According to r2SCAN+rVV10, In$_2$TeSe$_2$ (I4$_1$md) has a net magnetization of 0.00 μB per atom.
According to DFT-r2SCAN, CsCuZnS$_2$ (Cmme) has a net magnetization of 0.00 μB per atom.
According to DFT-r2SCAN, InGaF$_6$ (R$\bar{3}$) has a net magnetization of 0.00 μB per atom.
According to DFT-r2SCAN, CoMnN$_2$ (Pna2$_1$) has a net magnetization of 0.00 μB per atom.
At the DFT-r2SCAN level, NiZn$_2$Ga$_2$ (Pn$\bar{3}$m) shows a net magnetization of 0.00 μB per atom.
At the DFT-PBE level, SrYbSn (Pnma) shows a net magnetization of 0.00 μB per atom.
According to DFT-r2SCAN, TlAg(NO$_2$)$_2$ (C2/m) has a net magnetization of 0.00 μB per atom.
At the DFT-r2SCAN level, CaY4Si3O13 (P-6) shows a net magnetization of 0.00 μB per atom.